Simulation summary

## amorphous InGaZnO4, O atom (bonded to 2 In and 1 Zn; 2.59 Å from the defect) at interstitial H (charge -1; as H on metal; nearest metals Zn at 1.6 Å, In at 2.0 Å, Zn at 2.5 Å, Zn at 2.5 Å and Ga at 3.0 Å)
DFT-r2SCAN results
remark: such values missed their lab check; a learned potential made the glass; usually not the lowest form at this charge
¹⁷O quadrupolar coupling constant C_Q: 4.65 MHz
electric-field-gradient (EFG) asymmetry η: 0.20